Task: estimate the r2SCAN+rVV10 result for a full inhibitor layer of 1-octanethiol (bound by OctSH → C8H17S* + ½ H2) on clean (110) surface of molybdenum (1.54 nm² slab cell, inhibitor loading 5.9 molecules/nm²).
Answer: average length of the S–Mo bonds anchoring the molecules to the surface 2.52 Å, average total Bader charge of the largest chemisorbed fragment of a molecule -0.62 e and Δμ per cell vs. the uninhibited surface (positive for positive end outward) 1.79 e Å